Computed values

Y₂ScNi₉ (R-3m) | r2SCAN meta-GGA | smallest nickel–nickel separation d_min 2.39 Å | nearest-neighbour bond length d(Y–Ni) 2.79 Å | nearest-neighbour bond length d(Sc–Ni) 2.81 Å
LuPdGa₂ (Cmcm) | r2SCAN meta-GGA | partial DOS of Lu 5d states at E_F per eV and Lu atom 0.58 | partial DOS of Lu 4f states at E_F per eV and Lu atom 0.002 | partial DOS of Pd 4d states at E_F per eV and Pd atom 0.16 | partial DOS of Ga 4s states at E_F per eV and Ga atom 0.026 | partial DOS of Ga 4p states at E_F per eV and Ga atom 0.24
Ba₂YCu₄O₈ (Y-124) (Cmmm) | HSE06 hybrid DFT | calculated bandgap energy 0.00 eV
MnCu₄Al (Cmmm) | r2SCAN meta-GGA | C_abs/V of a small sphere in water (400–700 nm) 20 μm²/μm³ | C_abs/V of a small sphere in water (700–1350 nm) 5.9 μm²/μm³